compound  space group  system  method  remark  result
reaction Mo(PhEt)2* → Mo(cyclo[C(CHCH3)CHCHCHCHCH])(PhEt)* + H* on Mo(321) precovered with 7.8 H per nm²  -  1.67 nm² cell, PhEt: ethylbenzene  optB88-vdW//rev-vdW-DF2  the same calculation in rev-vdW-DF2 missed its lab check on clean surfaces' barriers; an adsorbate's ring lies on the surface, and has nearly left its metal  activation barrier from the adsorbed reactant 0.66 eV
H-passivated diamond(111) surface, with every outermost C atom capped by one H  -  ordered monolayer of the alkyne C10H18 (C-H* + R-C≡CH → C-CH=CHR*, R = octyl), 3.65 molecules per nm², 1 per cell  rev-vdW-DF2  this kind of calculation missed its lab check; such changes were mostly too negative  change in work function on coating (the step in the vacuum level, with no band bending) -0.44 eV
gaseous MoCp2  -  name: bis(cyclopentadienyl)molybdenum  PBE0-D3(BJ)//ωB97X-D3(BJ)  -  adiabatic electron affinity 0.49 eV
anatase (titanium(IV) oxide)  -  (N_O + N_O) complex, charge +4, C2 symmetry  PBEsol at r2SCAN's lattice  -  bond length N-N (at the defect) 1.119 Å
NiAl  Pm-3m  Cd migration by the vacancy mechanism, on Al's site, paired with a vacancy of Al  RPBE on r2SCAN geometries  not checked against measurements; in the lowest pair an atom of Ni has filled the Al vacancy and left its own site empty  solute-vacancy binding energy (positive if they attract) 0.28 eV
the third transition state in the aqueous cleavage of the Si-Si bond of Si(SiH3)(OH)2-SiH3 (a cluster model of silicon) by F⁻  -  4 further explicit waters, etchant at 1 mol/L, associative path; at this point: H transfer  B3LYP-D4/C-PCM  -  Si-Si distance (bond to the leaving group) 4.120 Å; magnitude of the imaginary frequency 928 cm-1
α-cristobalite SiO2(101) with 4.9 single silanols per nm²  -  O atom (in C3H11AlNO3; bonded to H and O; accepting an H bond from O) of the adsorbed product of the step O-AlH2(NMe3)* + O3 → O-AlH(NMe3)(OOOH)* (earlier: AlH3(NMe3) binds at O-H and loses H as H2), coverage 0.61 per nm²  HSE06 ΔSCF on r2SCAN+rVV10 geometries  its lab check passed, but had no case like this; the product may have lower forms; less sure, as electrons probably drifted into a level that the hole pulls down  core-level O 1s binding energy (from the vacuum level of the adsorbate-free surface, calibrated to one measured line) 540.61 eV; core-level O 1s binding-energy shift (relative to the substrate's own line) 2.66 eV
amorphous HfO2 on amorphous SiO2  -  O atom (bonded to 2 Si at 1.67 to 1.68 Å and 1 Hf at 2.38 Å; 2.6 Å from the defect's centre; 1.5 Å into the amorphous SiO2 from the interface) at interstitial H (charge -1; 1.8 Å into the amorphous SiO2 from the interface) in a stack  PBEsol ΔSCF on HSE06 geometries  atoms' shifts narrowly missed their lab check; one small model of the interface; includes this model's interface dipole  core-level O 1s binding-energy shift (relative to the mean line inside the amorphous HfO2 without the defect) 1.51 eV; initial-state part of the O 1s shift (relative to the mean line inside the amorphous HfO2 without the defect) 0.44 eV; final-state (screening) part of the O 1s shift (relative to the mean line inside the amorphous HfO2 without the defect) 1.07 eV